DFT results

* Fm-3m CaS (100)/Pnnm RuAs$_{2}$ (101) heterostructure: r²SCAN+rVV10 with HSE06 band edges hole barrier from CaS into RuAs$_{2}$ -1.38 eV, electron barrier from RuAs$_{2}$ into CaS 1.02 eV
* Be$_{4}$PtRh (F222): DFT-r2SCAN shear modulus 94 GPa, Young's modulus E 243 GPa
* P4/nmm LaOCl (001) grown on I4/mmm Dy$_{2}$O$_{2}$Te (103): r²SCAN+rVV10 work of interfacial separation 0.778 J/m^2, d$_{min}$ (film–substrate) 2.77 Å, interfacial dipole shift 0.436 eV
* P2$_{1}$/c HfO$_{2}$ (11-1) grown on Cmce P (010): r²SCAN+rVV10 work of interfacial separation 0.407 J/m^2, d$_{min}$ (film–substrate) 2.61 Å, interfacial dipole shift 0.0293 eV
* Fm-3m GeTe (110)/Pm-3m LaAlO$_{3}$ (110) heterostructure: r²SCAN+rVV10 with HSE06 band edges hole barrier from GeTe into LaAlO$_{3}$ 3.62 eV, electron barrier from LaAlO$_{3}$ into GeTe -0.967 eV
* Fm-3m NaBr (110) grown on Pbam Ca$_{2}$SnO$_{4}$ (010), fit 2: r²SCAN+rVV10 work of interfacial separation 1.09 J/m^2, d$_{min}$ (film–substrate) 2.22 Å, interfacial dipole shift 0.697 eV
* P42/mnm TaO2(110) on P63mc CdS(10-10): r²SCAN+rVV10 with HSE06 band edges (remark: this method failed a lab check: a barrier's change between two metals on one substrate) n-type Schottky barrier height -0.0653 eV, p-type Schottky barrier height 2.26 eV
* TaS$_{2}$/monolayer MoSe$_{2}$ contact: r²SCAN+rVV10 unrelaxed work of adhesion 0.367 J/m^2, sheet-to-surface distance 3.16 Å, work function Φ of the contact 6.13 eV, ΔE$_{vac}$ on adding the sheet -0.546 eV
* Cmc2$_{1}$ Al$_{4}$CO$_{4}$ (010)/P6$_{3}$/mmc MoS$_{2}$ (0001) heterostructure: r²SCAN+rVV10 with HSE06 band edges hole barrier from Al$_{4}$CO$_{4}$ into MoS$_{2}$ -2.78 eV, electron barrier from MoS$_{2}$ into Al$_{4}$CO$_{4}$ 0.984 eV
* ZrTiSi (Fmmm): DFT-r2SCAN ρ 5.33 g/cm^3, decomposition energy (negative if stable) 121 meV atom⁻¹, crystal binding energy relative to isolated atoms 5.73 eV/atom, total density of states (TDOS) at E$_{F}$ 0.53 per eV per atom
* V$_{3}$AlO$_{9}$ (C2/c): DFT-r2SCAN shear modulus 35 GPa, Young's modulus E 85 GPa
* interface of β-Ga$_{2}$O$_{3}$ with β-Ga$_{0.5}$Al$_{1.5}$O$_{3}$ grown on β-Al$_{0.25}$Ga$_{1.75}$O$_{3}$(010): a dielectric-dependent hybrid + SOC (remark: this method failed a lab check: barrier for holes) hole barrier from β-Ga2O3 into β-Ga0.5Al1.5O3 0.140 eV
* YBiHf2O8 (P-1): DFT-PBEsol net magnetic moment μ 0.00 μB per atom
* Fm-3m CaF2(110) on Pbam Bi2Al4O9(010): r²SCAN+rVV10 with HSE06 band edges hole barrier from CaF$_{2}$ into Bi$_{2}$Al$_{4}$O$_{9}$ -2.11 eV, electron barrier from Bi$_{2}$Al$_{4}$O$_{9}$ into CaF$_{2}$ 3.53 eV
* AlCuBaSi$_{2}$S$_{7}$ (P3$_{1}$): DD-r²SCANH with spin-orbit coupling calculated bandgap 3.25 eV
* I4$_{1}$/amd SrCu$_{2}$O$_{2}$ (100)/F-43m AlAs (110) heterostructure: r²SCAN+rVV10 with HSE06 band edges hole barrier from SrCu$_{2}$O$_{2}$ into AlAs -0.863 eV, electron barrier from AlAs into SrCu$_{2}$O$_{2}$ 0.251 eV
* F-43m CdSe(110) on Imma SiB3(010): r²SCAN+rVV10 work of interfacial separation 1.74 J/m^2, d$_{min}$ (film–substrate) 2.06 Å, interfacial dipole shift -0.876 eV
* sapphire (alumina): DFT-r2SCAN ρ 3.99 g/cm^3, decomposition energy (negative if stable) -313 meV atom⁻¹, crystal binding energy relative to isolated atoms 6.45 eV/atom [experiment: density = 3.97 g/cm³ (α (corundum), 298 K), cohesive energy = 3052 kJ/mol (α, 0 K, from formation enthalpies)]
* MnFe6CoRhPt (P4mm): DFT-r2SCAN net magnetic moment μ 2.42 μB per atom
* Fm-3m LiCl (100) grown on Fm-3m MgS (100): r²SCAN+rVV10 work of interfacial separation 0.831 J/m^2, d$_{min}$ (film–substrate) 2.51 Å, interfacial dipole shift -0.615 eV
* Ga$_{2}$O$_{3}$ (010) (β-gallia structure) with a Ni (001) overlayer: r²SCAN+rVV10 with HSE06 band edges n-type Schottky barrier height 1.11 eV [experiment: Ni on Ga2O3: Schottky barrier for electrons = 1.13 eV (film, XPS)]
* P63/mmc Sr(10-11) on I4/mcm Mo5Si3(110): r²SCAN+rVV10 work of interfacial separation 2.06 J/m^2, d$_{min}$ (film–substrate) 2.90 Å, contact potential difference -2.30 eV
* IrRuEr$_{2}$ (P4/mmm), partner: Cu(001): r²SCAN+rVV10 r2SCAN+rVV10 work of adhesion W$_{ad}$ with Cu(001) 3.22 J/m^2, adhesion-to-cohesion ratio for contact with copper (001) at the r²SCAN-rVV10 level 0.79
* F-43m ZnS (110)/F-43m BAs (110) heterostructure: r²SCAN+rVV10 with HSE06 band edges hole barrier from ZnS into BAs -1.63 eV, electron barrier from BAs into ZnS 0.0161 eV